Simulation summary

VTiTe2 (space group P63/mmc, hexagonal) was studied in r2SCAN+rVV10, where its net magnetization equals 0.00 μB/atom.
Fe10ZnLi9Se12S8 (space group I-4, tetragonal) was studied in r2SCAN+U+rVV10, where its net magnetization equals 0.03 μB/atom.
Within r²SCAN, SrZrB2O6 (space group P63/m, hexagonal) is found to have a net magnetization of 0.00 μB/atom.
Within r²SCAN, NiCs2As2 (space group Cmcm, orthorhombic) (remark: the magnetic order is undecided) is found to have a net magnetization of 0.00 μB/atom.
Within r2SCAN+U+rVV10, Cu3VO4 (copper(I) vanadate) (space group I-42m, tetragonal) is found to have a net magnetization of 0.00 μB/atom.
AlRhO3 (space group C2/m) was studied in r2SCAN+U, where its net magnetization equals 0.00 μB/atom.
AlInSr2O5 (space group I4/mmm, tetragonal) was studied in r²SCAN, where its net magnetization equals 0.00 μB/atom.
Within r2SCAN+rVV10, ZnSeF6 (space group P63mc, hexagonal) is found to have a net magnetization of 0.00 μB/atom.
Within r²SCAN, TiY2O2N2 (space group R3m, rhombohedral) is found to have a net magnetization of 0.00 μB/atom.
Within r2SCAN+U, OsFe2O6 (space group P42/mnm, tetragonal) is found to have a net magnetization of 0.00 μB/atom.
FeNiSmCaO6 (space group Pc, monoclinic) was studied in r2SCAN+U (remark: 4f moments left out), where its net magnetization equals 0.50 μB/atom.
Within r2SCANh, Ni2KO4 (space group P21/m, monoclinic) is found to have a net magnetization of 0.14 μB/atom.
Within r2SCAN+rVV10, CrMnZnTe3 (space group Pm, monoclinic) (remark: the magnetic order is undecided) is found to have a net magnetization of 1.49 μB/atom.
YFeSi (space group P4/nmm) was studied in r²SCAN, where its net magnetization equals 1.00 μB/atom.
Within r²SCAN, Ga2N (space group P3m1, trigonal) is found to have a net magnetization of 0.00 μB/atom.
HfO2 (hafnium oxide) (space group Pa-3, cubic) was studied in r²SCAN, where its net magnetization equals 0.00 μB/atom.
Within r²SCAN, MoZn3O6 (space group Pnma, orthorhombic) is found to have a net magnetization of 0.00 μB/atom.
PtZnO2 (space group P41212, tetragonal) was studied in r²SCAN, where its net magnetization equals 0.00 μB/atom.
Within r²SCAN, MoO (molybdenum monoxide) (space group R-3m, rhombohedral) is found to have a net magnetization of 0.00 μB/atom.
Tb2SI2 (space group R-3m, rhombohedral) was studied in rev-vdW-DF2 (remark: 4f moments left out), where its net magnetization equals 0.00 μB/atom.
Within r²SCAN, Ca2SiO4 (dicalcium silicate) (space group P-42m, tetragonal) is found to have a net magnetization of 0.00 μB/atom.
Within GGA-PBEsol, Ni11S24 (space group P2/m, monoclinic) is found to have a net magnetization of 0.00 μB/atom.
AgBr (silver bromide) (space group F-43m, cubic) was studied in r²SCAN, where its net magnetization equals 0.00 μB/atom.
Within r²SCAN, AlRu4MnB2 (space group R-3m, rhombohedral) is found to have a net magnetization of 0.00 μB/atom.